Relaxed structures from a DFT study of the reaction Cu(hfac)(cod)* → Cu(cyclo[CH2CH2CHCHCH2CHCHCH])(hfac)* + H* on Al-terminated θ-CuAl2(001) precovered with 3.8 C2H5 per nm²

They can include metastable forms and reference structures, such as a clean host or a free molecule. Learned potentials proposed many of the starting structures, and made any amorphous part.

A slab (Al80C14Cu30H35), relaxed in rev-vdW-DF2 with the first 60 atoms held:
159
Lattice="13.5152 0 0 0 13.5152 0 0 0 27.5" pbc="T T F"
Al 2.275 0.068 6
Al 5.474 0.428 6
Al 13.447 2.275 6
Al 3.131 2.635 6
Al 7.681 2.771 6
Al 10.88 3.131 6
Al 5.338 4.978 6
Al 8.537 5.338 6
Al 13.087 5.474 6
Al 2.771 5.834 6
Al 10.744 7.681 6
Al 0.428 8.041 6
Al 4.978 8.177 6
Al 8.177 8.537 6
Al 2.635 10.384 6
Al 5.834 10.744 6
Al 10.384 10.88 6
Al 0.068 11.24 6
Al 8.041 13.087 6
Al 11.24 13.447 6
Cu 0 0 7.218
Cu 9.461 1.352 7.218
Cu 5.406 2.703 7.218
Cu 1.352 4.055 7.218
Cu 10.812 5.406 7.218
Cu 6.758 6.758 7.218
Cu 2.703 8.109 7.218
Cu 12.164 9.461 7.218
Cu 8.109 10.812 7.218
Cu 4.055 12.164 7.218
Al 3.987 0.924 8.435
Al 7.186 1.284 8.435
Al 11.736 1.419 8.435
Al 1.419 1.779 8.435
Al 9.393 3.627 8.435
Al 12.591 3.987 8.435
Al 3.627 4.122 8.435
Al 6.826 4.482 8.435
Al 1.284 6.33 8.435
Al 4.482 6.69 8.435
Al 9.033 6.826 8.435
Al 12.232 7.186 8.435
Al 6.69 9.033 8.435
Al 9.889 9.393 8.435
Al 0.924 9.529 8.435
Al 4.122 9.889 8.435
Al 12.096 11.736 8.435
Al 1.779 12.096 8.435
Al 6.33 12.232 8.435
Al 9.529 12.591 8.435
Cu 0 0 9.653
Cu 9.461 1.352 9.653
Cu 5.406 2.703 9.653
Cu 1.352 4.055 9.653
Cu 10.812 5.406 9.653
Cu 6.758 6.758 9.653
Cu 2.703 8.109 9.653
Cu 12.164 9.461 9.653
Cu 8.109 10.812 9.653
Cu 4.055 12.164 9.653
Al 0.415 7.951 10.735
Al 2.289 0.158 10.762
Al 5.539 0.425 10.774
Al 13.398 2.309 10.766
Al 7.718 2.818 10.755
Al 5.28 4.975 10.772
Al 8.564 5.337 10.794
Al 4.988 8.172 10.824
Al 8.231 8.549 10.811
Al 2.592 10.383 10.784
Al 5.858 10.707 10.798
Al 0.02 11.243 10.834
Al 8.111 13.075 10.838
Al 3.128 2.728 10.914
Al 10.847 3.159 10.865
Al 13.086 5.403 10.894
Al 2.711 5.831 10.873
Al 10.752 7.694 10.893
Al 11.219 13.402 10.901
Al 10.389 10.87 10.97
Cu 9.492 1.374 12.131
Cu 5.37 2.735 12.119
Cu 6.74 6.735 12.092
Cu 2.744 8.071 12.105
Cu 4.072 12.149 12.098
Cu 13.482 13.485 12.13
Cu 1.359 4.112 12.224
Cu 10.842 5.385 12.182
Cu 12.146 9.471 12.167
Cu 8.155 10.83 12.176
Al 7.028 4.415 12.944
Al 3.888 0.917 13.023
Al 7.158 1.343 13.017
Al 11.863 1.687 12.99
Al 4.455 6.411 12.971
Al 9.018 6.861 13.034
Al 12.536 7.137 12.984
Al 0.99 9.458 13.024
Al 4.233 9.842 13.049
Al 1.828 12.033 13.001
Al 6.309 12.32 13.026
Al 1.371 1.784 13.075
Al 6.733 9 13.107
Al 9.907 9.444 13.418
Al 9.633 3.546 13.502
Al 12.674 11.524 13.52
Al 9.017 12.821 13.482
Al 3.571 3.861 13.57
Al 12.719 4.298 13.587
Al 1.628 6.329 13.594
C 9.961 9.317 15.434
C 9.396 3.387 15.504
C 3.78 3.486 15.548
H 11.017 7.396 15.539
H 3.482 8.214 15.518
C 12.688 11.708 15.525
C 9.248 12.928 15.469
H 8.601 2.626 15.622
H 5.855 2.775 15.593
C 12.732 4.529 15.588
C 1.939 6.656 15.574
H 0.371 0.021 15.676
H 9.441 0.477 15.688
H 8.969 8.914 15.711
H 12.139 0.298 15.763
H 3.347 2.501 15.787
H 5.695 4.53 15.795
H 8.062 5.104 15.768
H 13.178 5.499 15.85
H 4.118 6.582 15.806
H 12.068 8.809 15.764
H 13.503 11.031 15.84
H 10.158 12.39 15.765
H 11.675 4.601 15.885
H 1.112 7.338 15.853
H 10.018 10.315 15.894
H 10.3 2.956 15.969
H 0.953 3.264 16.045
C 5.226 3.562 16.045
C 3.27 7.256 16.024
C 11.064 8.408 15.982
H 11.77 11.285 15.957
H 7.789 11.381 16.027
H 3.166 4.231 16.079
H 9.756 5.457 16.145
H 1.745 5.719 16.12
H 7.148 13.034 16.088
C 12.941 13.116 16.06
H 12.912 2.43 16.171
C 8.979 4.678 16.212
C 13.416 3.392 16.35
C 8.046 12.423 16.277
H 5.296 3.446 17.14
H 3.289 7.452 17.11
H 10.995 8.278 17.076
H 12.997 13.137 17.162
H 8.773 4.518 17.284
H 13.416 3.562 17.441
H 8.243 12.457 17.362
